trigonal CCrV (space group P3m1) by r2SCAN+SOC -> magnetic anisotropy constant 0.050 MJ/m³, magnetic anisotropy energy 0.0096 meV per magnetic atom